DFT results

Formula	Space group	System	Functional	Result
Ba4Rh3ZrO12	R-3m, no. 166	-	DFT (r2SCAN)	principal EFG component Vzz at the Zr site 1.70 ×10²¹ V/m²; (Vxx − Vyy)/Vzz at the Zr site 0.00; magnitude of the Zr quadrupole coupling constant 7.25 MHz; highest nuclear quadrupole resonance frequency of zirconium 2.18 MHz
silver antimony diselenide	C2/c, no. 15	Mössbauer signal from 121Sb nuclei	r²SCAN+rVV10	δ(Sb) relative to InSb -5.59 mm/s; Sb quadrupole coupling constant 6.50 mm/s; principal EFG component Vzz at the Sb site -14.8 ×10²¹ V/m²; (Vxx − Vyy)/Vzz at the Sb site 0.29